Cu₂O(100) with 5.6 bridging OH/nm² (model of native copper oxide), reaction Ru(tmm)(CO)3 → Ru(tmm)(CO)2* + CO (Ru(tmm)(CO)3 = tricarbonyl(trimethylenemethane)ruthenium) at a full inhibitor layer of butylphosphonic acid (bound by BuPO3H2 + OH* → PC4H10O3* + H2O; 5.6 per nm²), less one molecule per cell,, lateral cell area 1.43 nm², under 10 Pa of gas
functional: transition-state theory on HSE06-D3(BJ)//r²SCAN+rVV10
remark: not checked against measurements; a structure isn't fully relaxed; a surface atom is drawn up, over an unknown barrier; from a constrained structure, not a true saddle; the final products' energy is unknown; the reference layer relaxed to a lower form; with estimated vibrations
log10 of net reaction events per site per second at 150 °C, disregarding competing reactions: -45.3
log10 of net reaction events per site per second at 250 °C, disregarding competing reactions: -36.9
log10 of net reaction events per site per second at 350 °C, disregarding competing reactions: -31.1

gas-phase protolysis MoO2Br2 + (CH3)2NNH2 → MoO2(CH3N(CH3)NH)Br + HBr
functional: ωB97M-V//ωB97X-D3(BJ)
remark: this method missed its lab check on transition metals' reaction enthalpies
H(products) − H(reactants) at 298 K: -4.9 kJ/mol
reaction Gibbs free energy (T = 100 °C, p = 1 bar): 7.3 kJ/mol
reaction Gibbs free energy (T = 200 °C, p = 1 bar): 10.6 kJ/mol
reaction Gibbs free energy (T = 300 °C, p = 1 bar): 13.6 kJ/mol
reaction Gibbs free energy (T = 400 °C, p = 1 bar): 16.6 kJ/mol

In₂O₃ (amorphous), O atom (bonded to 3 In at 2.03 to 2.07 Å) (the higher in coupling of 2 such), quenched sample no. 2, free of defects
functional: HSE06 on r²SCAN geometries
remark: such values missed their lab check; a learned potential made the glass
¹⁷O C_Q: 6.45 MHz

aqueous reaction Si(NH₂)₃-NH₂ + H₂PO₄⁻ (Si–N scission, SiN_x cluster model), 3 additional explicit water molecules, 1 M etchant, associative pathway, not the lowest path found
functional: ωB97M-V/SMD//B3LYP-D4
remark: this method missed its lab check; ωB97M-V's Si-N barriers are far below those from measured etch rates
overall free-energy barrier ΔG‡ (25 °C, largest climb from the reactants or any earlier minimum): 31.1 kJ/mol

aqueous oxidation of the Si-H bond of Si(OSiH3)3-H (a cluster model of silicon's native oxide) by H2O2 with HCl, 3 additional explicit water molecules, 1 M preassociated etchant, stepwise oxidation
functional: ωB97M-V/SMD//B3LYP-D4
remark: this method missed its lab check; in ωB97M-V/SMD it lies below a neighboring minimum, so is no barrier from that side
G_rel of the Si–O bond-forming, H-transfer transition state TS1 (25 °C, zero at separated reactants): 86.1 kJ/mol

MoO₂* dissociation to MoO* + O* on O/Mo(110) with an initial coverage of 10.7 O atoms/nm², lateral cell area: 1.12 nm²
functional: RPBE//rev-vdW-DF2
remark: the layer rearranges into a higher form than its reference, and a lower one may exist; the layer has a lower arrangement that the search missed; the barrier may be too high, as the path starts above the reactants' lowest state; the saddle has no imaginary mode on a rigid slab; the barrier may be too low, as DFT didn't follow the whole path
energy barrier for the surface reaction from the adsorbed initial state: 1.44 eV

gas-phase reaction GaH2Br → GaHBr + H
functional: PBE0-D3(BJ)
Ga-H internuclear distance to the outgoing ligand in the undissociated reactant: 1.541 Å
total Wiberg-Mayer bond index to the leaving ligand: 0.92
relaxed force constant (1/compliance constant) of the scissile bond: 240 N/m
sum of Bader atomic charges over the leaving ligand in the reactant: -0.35 e
De to unrelaxed fragments: 328 kJ/mol

the reaction Al(CH3)3F* + TiF3* → Al(CH3)2F* + Ti(CH3)F3* on Al-terminated γ-TiAl(110)
functional: harmonic transition-state theory on optB88-vdW//rev-vdW-DF2
remark: the same calculation in rev-vdW-DF2 missed its lab check on barriers
log10 kb (s⁻¹ per site, unit coverages) at 300 °C: 1.8